Calculated properties

We ran PBEsol ΔSCF on r2SCAN+rVV10 geometries on an N atom (in C2H6N; bonded to 2 C, and to Si of the surface) of reacted Sn(NMe2)4 (split into C4H12N2Sn (with no bond to the surface), C2H6N (on Si) and C3H9N (with CH3 from the slab, with no bond to the surface)) on α-cristobalite SiO2(101) with 2.4 OSiMe3 and 2.4 OH per nm² (coverage 0.61 per nm²) (remark: its lab check passed, but had no case like this; one of several forms of this termination; other products may be lower) and found that its N 1s XPS binding energy referred to the vacuum level of the surface before adsorption and calibrated to a single measured peak is 402.90 eV.